DFT results

Pd3Ag2S (P4132), (001) surface, 7.2 Å film by r2SCAN meta-GGA => work function 4.79 eV
Co₂PdNi (P6̄m2) by r2SCAN meta-GGA => volume 11.9 Å³/atom
Sc₆PAs₅ (C2/m) by r2SCAN meta-GGA => formation energy -1.63 eV/atom
Sc₂ZrCo₃ (P3̄m1), nickel replacing cobalt (Ni_Co) (next to 4 Sc and 4 Zr), 1-in-18 replacement by DFT (PBEsol) (remark: doubtful) => density of states within about 0.4 eV of the Fermi level 0.644 states/eV per atom, net spin moment of the cell 6.581 μB, largest spin moment on one atom 0.674 μB
SrNi₂As₂O₈ (R3̄) by HSE06 hybrid DFT => calculated widest gap near the Fermi level 4.624 eV, calculated gap between filled and empty levels 4.624 eV, largest spin moment on one atom 1.751 μB
V₄WIr₅ (P4/mmm) by PET-OMat-S (machine-learned potential) => volume 14.2 Å³/atom
rock salt scandium monosulfide, zinc replacing scandium (Zn_Sc), 1-in-16 replacement by r2SCAN meta-GGA => density of states within about 0.4 eV of the Fermi level 0.474 states/eV per atom
Mg3Ru (I4/mmm), (100) surface, 6.1 Å film by HISS => calculated band gap 0.00 eV
Ti₅TaIr₂ (P4̄m2), neutral titanium on the tantalum site (Ti_Ta), supercell size: 32 atoms, reference: pure elements by DFT (PBEsol) => formation energy -0.06 eV
CrIrAl₂ (Fm3̄m), (110) surface, film 4.2 angstroms in thickness by HSE06 hybrid DFT => work function 4.72 eV
Cs₅AuBr₄ (I4/mmm) by MACE-MPA-0 (machine-learned potential) => elastic constant C44 2.14 GPa, Poisson's ratio (Hill average) 0.310, longitudinal speed of sound in a polycrystal 1.875 km/s, transverse speed of sound in a polycrystal 0.983 km/s, elastic Debye temperature 89.36 K
Ba2LaTaO6 (C2/m), V substituting for Ta, 1 in 4 by HSE06 hybrid DFT => calculated widest gap near the Fermi level 3.527 eV, calculated gap between filled and empty levels 3.527 eV
MgCd₃O₄ (Cmmm) by r2SCAN meta-GGA => lattice constant a 6.524 Å, lattice constant b 9.219 Å, lattice constant c 3.245 Å
IrCo5Al2 (Amm2), Pt substituting for Ir, 1 in 4 by DFT (PBEsol) (remark: doubtful) => net spin moment of the cell 27.39 μB
SrCa₂Zn₃ (P4/mmm) by BLYP => calculated band gap 0.00 eV
Pt₃Te₈ (R3̄), (0001) surface, film 3.6 angstroms in thickness by HISS (remark: doubtful: it includes the strain energy of another functional's geometry) => surface energy 0.23 J/m2